Simulation summary

We ran r2SCAN on Pt₂NbZr (Amm2, No. 38) and found that its volume is 17.6 Å³/atom.
When B32 lithium aluminide ((001)-plane biaxial strain: -0.75%) is calculated with SevenNet-l3i5 (machine-learned potential), the volume is 15.9 Å³/atom.